Simulation summary

With r2SCAN, we obtain for Nowotny–Juza lithium zinc phosphide a formation energy per atom of -0.66 eV/atom. With r2SCAN+rVV10, we obtain for Cd6I3InSb4 (#225) a formation energy per atom of -0.08 eV/atom. Calculations on the cadmium zinc tungsten nitride CdZnW2N4 (#156) with r2SCAN+rVV10 yield a formation energy per atom of -0.36 eV/atom. With r2SCAN, we obtain for Ho3O3(AsO4) (C2/m) a formation energy per atom of -3.23 eV/atom. With r2SCAN, we obtain for TaBP2O9 (I-4c2) a formation energy per atom of -2.61 eV/atom. With HSE06, we obtain for OS2Sc2 (#71) a formation energy per atom of -2.45 eV/atom. Calculations on the lutetium rhodium nitride Lu6RhN4 (#139) with r2SCAN yield a formation energy per atom of -1.67 eV/atom. Calculations on the zinc cobalt oxide Zn2CoO3 (#44) with r2SCAN yield a formation energy per atom of -1.44 eV/atom.